Computed values

With ωB97X-D3(BJ), we obtain for gaseous SiF3(OH)⁻ (doublet, anion of: trifluoro(hydroxy)silane) (remark: the ion is at best metastable) a most positive spin population of an individual fluorine atom from Hirshfeld analysis of 0.11 and an OH ligand Hirshfeld spin population of 0.04.
Calculations on gaseous ZrF4(NHMe2)⁻ (doublet, anion of: (dimethylamine)tetrafluorozirconium) with ωB97X-D3(BJ) (remark: the ion is at best metastable) yield a most positive spin population of an individual fluorine atom from Hirshfeld analysis of 0.04 and a Hirshfeld spin population on the dimethylamine ligand of 0.09.
With ωB97X-D3(BJ), we obtain for gaseous n-C3F7OCF=CF2⁺ (doublet, cation of: perfluoro(propyl vinyl ether)) a most positive spin population of an individual fluorine atom from Hirshfeld analysis of 0.10, a least positive Hirshfeld spin population of any carbon atom of 0.00, a most positive spin population of an individual carbon atom from Hirshfeld analysis of 0.35 and an integrated spin density on the O atom (Hirshfeld partitioning) of 0.15.
With ωB97X-D3(BJ), we obtain for gaseous WF5(NH2)⁻ (doublet, anion of: amidopentafluorotungsten) a most positive spin population of an individual fluorine atom from Hirshfeld analysis of 0.06 and a Hirshfeld spin population on the NH2 ligand of 0.04.
Calculations on gaseous C6F12O⁻ (doublet, anion of: perfluoro(2-methyl-3-pentanone)) with ωB97X-D3(BJ) yield a most positive spin population of an individual fluorine atom from Hirshfeld analysis of 0.04, a least positive Hirshfeld spin population of any carbon atom of 0.01, a most positive spin population of an individual carbon atom from Hirshfeld analysis of 0.35 and an integrated spin density on the O atom (Hirshfeld partitioning) of 0.40.
With ωB97X-D3(BJ), we obtain for gaseous CF3CHFCHF2⁺ (doublet, cation of: 1,1,1,2,3,3-hexafluoropropane) a most positive spin population of an individual fluorine atom from Hirshfeld analysis of 0.13, a min. Hirshfeld spin on one CH group of 0.28, a maximum Hirshfeld spin population on a single CH group of 0.35 and a Hirshfeld ρ_spin(C not bonded to H) of 0.03.
With ωB97X-D3(BJ), we obtain for gaseous WF4Cl2⁻ (doublet, anion of: dichlorotetrafluorotungsten) a most positive spin population of an individual fluorine atom from Hirshfeld analysis of 0.06 and an unpaired spin population on each chlorine from Hirshfeld analysis of 0.06.
Calculations on gaseous HfF4(AsH3)⁻ (doublet, anion of: (arsine)tetrafluorohafnium) with ωB97X-D3(BJ) yield a most positive spin population of an individual fluorine atom from Hirshfeld analysis of 0.02 and a Hirshfeld spin population on the arsine ligand of 0.57.
Calculations on gaseous TiF4(thf)⁻ (doublet, anion of: tetrafluoro(tetrahydrofuran)titanium) with ωB97X-D3(BJ) yield a most positive spin population of an individual fluorine atom from Hirshfeld analysis of 0.03 and a Hirshfeld spin population on the tetrahydrofuran ligand of 0.01.
With ωB97X-D3(BJ), we obtain for gaseous (SiF3)2O⁻ (doublet, anion of: hexafluorodisiloxane) (remark: the ion is at best metastable) a most positive spin population of an individual fluorine atom from Hirshfeld analysis of 0.11, a least positive Hirshfeld spin population of any silicon atom of 0.07, a most positive spin population of an individual silicon atom from Hirshfeld analysis of 0.61 and an integrated spin density on the O atom (Hirshfeld partitioning) of 0.14.
Calculations on gaseous SiF3(NH3) (name: amminetrifluorosilicon) with ωB97X-D3(BJ) yield a most positive spin population of an individual fluorine atom from Hirshfeld analysis of 0.09 and a net Hirshfeld spin of the NH3 fragment of 0.15.
With ωB97X-D3(BJ), we obtain for gaseous TiF3(NH2)⁻ (doublet, anion of: amidotrifluorotitanium) a most positive spin population of an individual fluorine atom from Hirshfeld analysis of 0.03 and a Hirshfeld spin population on the NH2 ligand of 0.04.
With ωB97X-D3(BJ), we obtain for gaseous CF3CH=CHF⁺ (doublet, cation of: (E)-1,3,3,3-tetrafluoropropene) a most positive spin population of an individual fluorine atom from Hirshfeld analysis of 0.13, a min. Hirshfeld spin on one CH group of 0.3, a maximum Hirshfeld spin population on a single CH group of 0.50 and a Hirshfeld ρ_spin(C not bonded to H) of 0.03.
With ωB97X-D3(BJ), we obtain for gaseous TaF5(NH3)⁻ (doublet, anion of: amminepentafluorotantalum) a most positive spin population of an individual fluorine atom from Hirshfeld analysis of 0.06 and a net Hirshfeld spin of the NH3 fragment of 0.04.
With ωB97X-D3(BJ), we obtain for gaseous C2F5COF⁻ (doublet, anion of: pentafluoropropionyl fluoride) a most positive spin population of an individual fluorine atom from Hirshfeld analysis of 0.07, a least positive Hirshfeld spin population of any carbon atom of 0.03, a most positive spin population of an individual carbon atom from Hirshfeld analysis of 0.47 and an integrated spin density on the O atom (Hirshfeld partitioning) of 0.30.
Calculations on gaseous MoF3(NH2) (name: amidotrifluoromolybdenum) with ωB97X-D3(BJ) yield a most positive spin population of an individual fluorine atom from Hirshfeld analysis of 0.13 and a Hirshfeld spin population on the NH2 ligand of 0.09.
Calculations on gaseous NbF5(AsH3)⁻ (doublet, anion of: (arsine)pentafluoroniobium) with ωB97X-D3(BJ) yield a most positive spin population of an individual fluorine atom from Hirshfeld analysis of 0.06 and a Hirshfeld spin population on the arsine ligand of 0.04.
Calculations on gaseous SiF3(OPh)⁻ (doublet, anion of: trifluoro(phenoxy)silane) with ωB97X-D3(BJ) (remark: the ion is at best metastable) yield a most positive spin population of an individual fluorine atom from Hirshfeld analysis of 0.11 and a Hirshfeld spin population on the phenoxo ligand of 0.19.
With ωB97X-D3(BJ), we obtain for gaseous GeF3Br⁻ (doublet, anion of: bromotrifluorogermane) a most positive spin population of an individual fluorine atom from Hirshfeld analysis of 0.12 and an integrated spin density on the Br atom (Hirshfeld partitioning) of 0.32.
Calculations on gaseous ZrF4(OMe2)⁻ (doublet, anion of: (dimethyl ether)tetrafluorozirconium) with ωB97X-D3(BJ) (remark: the ion is at best metastable) yield a most positive spin population of an individual fluorine atom from Hirshfeld analysis of 0.04 and a Hirshfeld spin population on the dimethyl ether ligand of 0.04.
With ωB97X-D3(BJ), we obtain for gaseous TaF4(NCO)⁻ (doublet, anion of: tetrafluoro(isocyanato)tantalum) a most positive spin population of an individual fluorine atom from Hirshfeld analysis of 0.05 and a Hirshfeld spin population on the isocyanato ligand of 0.10.
Calculations on gaseous MoF3Cl3⁻ (doublet, anion of: trichlorotrifluoromolybdenum) with ωB97X-D3(BJ) yield a most positive spin population of an individual fluorine atom from Hirshfeld analysis of 0.07 and an unpaired spin population on each chlorine from Hirshfeld analysis of 0.05.
With ωB97X-D3(BJ), we obtain for gaseous ZrF4(NCMe)⁻ (doublet, anion of: (acetonitrile)tetrafluorozirconium) a most positive spin population of an individual fluorine atom from Hirshfeld analysis of 0.01 and a Hirshfeld spin population on the acetonitrile ligand of 0.88.
Calculations on gaseous MoF2(OH)⁺ (triplet, cation of: difluoro(hydroxo)molybdenum) with ωB97X-D3(BJ) yield a most positive spin population of an individual fluorine atom from Hirshfeld analysis of 0.11 and an OH ligand Hirshfeld spin population of -0.01.